First-principles data

C (carbon) (Fd-3m), (Ge_C–C_i) defect complex, charge +1, spin 1/2, about C1 symmetry, nucleus: C with 3 C at 1.52 Å and 1 Ge at 1.81 Å, 4.12 Å from the atom with the most spin / DD-PBE0 on HSE06 geometries / isotropic ¹³C hyperfine coupling a 15.0 MHz / axial ¹³C hyperfine coupling b (A∥ = a + 2b) 3.23 MHz / net spin on the atom (in its Voronoi cell) 0.024 electrons